Simulation summary

the gas-phase protolysis TiF4 + HI → TiF3I + HF by ωB97M-V//ωB97X-D3(BJ) (remark: this method missed its lab check on transition metals' reaction enthalpies) => Δ$_{r}$H(298 K) 48.4 kJ mol⁻¹, molar Gibbs energy change on reaction at 100 °C and a pressure of 1 bar 45.0 kJ mol⁻¹, molar Gibbs energy change on reaction at 200 °C and a pressure of 1 bar 44.2 kJ mol⁻¹, molar Gibbs energy change on reaction at 300 °C and a pressure of 1 bar 43.4 kJ mol⁻¹, molar Gibbs energy change on reaction at 400 °C and a pressure of 1 bar 42.5 kJ mol⁻¹
gas-phase protolysis CoCp2 + HI → CoCpI + CpH by r2SCAN-D4//ωB97X-D3(BJ) (remark: the same calculation in ωB97M-V missed its lab check on transition metals' reaction enthalpies) => Δ$_{r}$H(298 K) 22.7 kJ mol⁻¹
gas-phase reaction RuI3 + SiH4 → RuHI2 + SiH3I by CCSD(T)//PBE0-D3(BJ) (remark: not checked against measurements; the program warned about an electronic state) => ΔH$_{rxn}$ at 298 K -13.0 kJ mol⁻¹
gas-phase reaction CoI2 + SiH4 → CoHI + SiH3I by PBE0-D3(BJ) (remark: not checked against measurements; spin-orbit coupling is treated only roughly) => ΔH$_{rxn}$ at 298 K 100.4 kJ mol⁻¹, ΔS$_{rxn}$ at 298 K and 1 bar 33 J/(mol K)
the gas-phase ligand exchange GaF3 + SiH2Cl2 → GaClF2 + SiH2ClF by r2SCAN-D4//ωB97X-D3(BJ) (remark: not checked against measurements) => Δ$_{r}$H(298 K) -78.6 kJ mol⁻¹
gas-phase reaction MoF6 + Si(NH2)(OSiH3)3 → Mo(NHSi(OSiH3)3)F5 + HF, second reactant: a molecular model of an amino group on oxide; surface modeled: silicon oxynitride by PBE0-D3(BJ)//ωB97X-D3(BJ) (remark: not checked against measurements) => Δ$_{r}$H(298 K) 15.0 kJ mol⁻¹
the gas-phase reaction PH3 → PH + H2 by PBE0-D3(BJ) (remark: not checked against measurements) => ΔH$_{rxn}$ at 298 K 233.3 kJ mol⁻¹, ΔS$_{rxn}$ at 298 K and 1 bar 116 J/(mol K)
Ga(CH$_{3}$)$_{3}$ + SiH$_{2}$Cl$_{2}$ → Ga(CH$_{3}$)$_{2}$Cl + SiH$_{2}$ClCH$_{3}$ (gas-phase ligand exchange) by CCSD(T)//ωB97X-D3(BJ) (remark: not checked against measurements) => Δ$_{r}$H(298 K) -61.1 kJ mol⁻¹
the gas-phase reaction CH3CH(CH3)NCCHNC(CH3)CH3 → CH3C(CH3)NCHCNH + CH3CHCH2 by r2SCAN-D4//PBE0-D3(BJ) (remark: not checked against measurements) => Δ$_{r}$H(298 K) 89.7 kJ mol⁻¹
the gas-phase reaction SiH2(CH3)2 → SiH(CH3)2 + H by CCSD(T)//PBE0-D3(BJ) (remark: not checked against measurements) => Δ$_{r}$H(298 K) 391.6 kJ mol⁻¹
gas-phase abstraction MoH2Cp2 + NH2 → MoHCp2 + NH3 by PW6B95-D3(BJ)//ωB97X-D3(BJ) (remark: the same calculation in ωB97M-V missed its lab check on transition metals' reaction enthalpies) => Δ$_{r}$H(298 K) -165.4 kJ mol⁻¹
the gas-phase reaction Si(OCH3)3(CH2CH2CH3) + Si(CH3)(OSiH3)3 → Si(CH3)(OCH3)2(CH2CH2CH3) + Si(OCH3)(OSiH3)3, second reactant: a molecular model of a methyl; surface modeled: a low-k organosilicate by ωB97M-V//ωB97X-D3(BJ) (remark: not checked against measurements) => Δ$_{r}$H(298 K) 6.1 kJ mol⁻¹, molar Gibbs energy change on reaction at 100 °C and a pressure of 1 bar -1.7 kJ mol⁻¹, molar Gibbs energy change on reaction at 200 °C and a pressure of 1 bar -3.3 kJ mol⁻¹, molar Gibbs energy change on reaction at 300 °C and a pressure of 1 bar -4.9 kJ mol⁻¹, molar Gibbs energy change on reaction at 400 °C and a pressure of 1 bar -6.3 kJ mol⁻¹
RuOF$_{4}$ + BH$_{3}$ → RuH(O)F$_{3}$ + BH$_{2}$F (gas-phase ligand exchange) by CCSD(T)//ωB97X-D3(BJ) (remark: not checked against measurements; a species has a lower, rearranged form) => Δ$_{r}$H(298 K) -190.5 kJ mol⁻¹
gas-phase reaction SiCl3OCH(CH3)2 → SiCl3OCHCH3 + CH3 by rev-vdW-DF2//PBE0-D3(BJ) (remark: not checked against measurements) => Δ$_{r}$H(298 K) 361.0 kJ mol⁻¹
gas-phase reaction Ti(MeCp)Et3 → Ti(MeCp)HEt2 + C2H4 by PBE0-D3(BJ) (remark: not checked against measurements) => ΔH$_{rxn}$ at 298 K 130.5 kJ mol⁻¹, ΔS$_{rxn}$ at 298 K and 1 bar 144 J/(mol K)
Ni(CH$_{2}$CHCH$_{2}$)$_{2}$ + SiH$_{2}$Cl$_{2}$ → Ni(CH$_{2}$CHCH$_{2}$)Cl + SiH$_{2}$ClCH$_{2}$CHCH$_{2}$ (gas-phase ligand exchange) by PBE0-D3(BJ)//ωB97X-D3(BJ) (remark: not checked against measurements) => Δ$_{r}$H(298 K) 63.1 kJ mol⁻¹
gas-phase reaction C2H6 → 2 CH3 by ωB97M(2)//PBE0-D3(BJ) => Δ$_{r}$H(298 K) 383.2 kJ mol⁻¹
the gas-phase reaction BH2N(CH3)2 → BH2N(CH2)(CH3) + H by ωB97M(2)//PBE0-D3(BJ) (remark: not checked against measurements) => Δ$_{r}$H(298 K) 395.0 kJ mol⁻¹
the gas-phase reaction CH3C(CH2)NCCH2 → CH3CCH2 + CH2CN by rev-vdW-DF2//PBE0-D3(BJ) (remark: not checked against measurements) => Δ$_{r}$H(298 K) 284.7 kJ mol⁻¹
MoCl$_{4}$ + SiF$_{2}$ → Mo(SiClF$_{2}$)Cl$_{3}$ (insertion, gas phase) by PW6B95-D3(BJ)//ωB97X-D3(BJ) (remark: the same calculation in ωB97M-V missed its lab check on transition metals' reaction enthalpies) => Δ$_{r}$H(298 K) -147.5 kJ mol⁻¹
addition reaction MoO$_{2}$Br$_{2}$ + H$_{2}$O → MoO(OH)$_{2}$Br$_{2}$ in the gas phase by PBE0-D3(BJ)//ωB97X-D3(BJ) (remark: not checked against measurements) => Δ$_{r}$H(298 K) 0.1 kJ mol⁻¹
gas-phase reaction HfEt4 + HF → HfEt3F + C2H6 by PBE0-D3(BJ) => ΔH$_{rxn}$ at 298 K -239.9 kJ mol⁻¹, ΔS$_{rxn}$ at 298 K and 1 bar 1 J/(mol K)
gas-phase reaction Ge(hmds)2 + H2O → Ge(hmds)(OH) + SiMe3(NHSiMe3), hmds: bis(trimethylsilyl)amido by ωB97M(2)//PBE0-D3(BJ) (remark: not checked against measurements) => ΔH$_{rxn}$ at 298 K -46.6 kJ mol⁻¹
gas-phase reaction TiCp2HCl → TiCp2 + HCl by r2SCAN-D4//PBE0-D3(BJ) (remark: not checked against measurements) => ΔH$_{rxn}$ at 298 K 216.6 kJ mol⁻¹
NbF$_{5}$ + AlI$_{3}$ → NbF$_{4}$I + AlFI$_{2}$ (gas-phase ligand exchange) by r2SCAN-D4//ωB97X-D3(BJ) (remark: not checked against measurements) => Δ$_{r}$H(298 K) 6.4 kJ mol⁻¹
gas-phase reaction CH3C(CH2)CCH → CH2C(CH2)CCH + H by PBE0-D3(BJ) (remark: not checked against measurements) => Δ$_{r}$H(298 K) 357.3 kJ mol⁻¹, ΔS$_{rxn}$ (298 K, 1 bar) 108 J/(mol K)
the gas-phase reaction BH2OC(CF3)(CHC(CF3)(O)) → BHOC(CF3)(CHC(CF3)(O)) + H by r2SCAN-D4//PBE0-D3(BJ) (remark: not checked against measurements) => Δ$_{r}$H(298 K) 178.6 kJ mol⁻¹
gas-phase reaction SiCl3OCH(CH2N(CH3)2)(CH3) → CH3CHCHN(CH3)CH3 + SiCl3OH by CCSD(T)//PBE0-D3(BJ) (remark: not checked against measurements) => Δ$_{r}$H(298 K) 51.2 kJ mol⁻¹
gas-phase oxidative addition RhCp(CO) + CH4 → RhH(CH3)Cp(CO) by ωB97M-V//ωB97X-D3(BJ) (remark: this method missed its lab check on transition metals' reaction enthalpies) => Δ$_{r}$H(298 K) -67.0 kJ mol⁻¹, molar Gibbs energy change on reaction at 100 °C and a pressure of 1 bar -12.2 kJ mol⁻¹, molar Gibbs energy change on reaction at 200 °C and a pressure of 1 bar 2.5 kJ mol⁻¹, molar Gibbs energy change on reaction at 300 °C and a pressure of 1 bar 17.1 kJ mol⁻¹, molar Gibbs energy change on reaction at 400 °C and a pressure of 1 bar 31.3 kJ mol⁻¹
the gas-phase oxidative addition IrCp(CO) + HCl → IrHCpCl(CO) by PW6B95-D3(BJ)//ωB97X-D3(BJ) (remark: the same calculation in ωB97M-V missed its lab check on transition metals' reaction enthalpies; strong spin-orbit coupling is left out) => Δ$_{r}$H(298 K) -228.5 kJ mol⁻¹
the gas-phase protolysis ZnCl2 + CH3OH → Zn(CH3O)Cl + HCl by PW6B95-D3(BJ)//ωB97X-D3(BJ) => Δ$_{r}$H(298 K) 95.6 kJ mol⁻¹
gas-phase protolysis RuCp2 + N2H4 → Ru(NH2NH)Cp + CpH by PW6B95-D3(BJ)//ωB97X-D3(BJ) (remark: the same calculation in ωB97M-V missed its lab check on transition metals' reaction enthalpies) => Δ$_{r}$H(298 K) 235.0 kJ mol⁻¹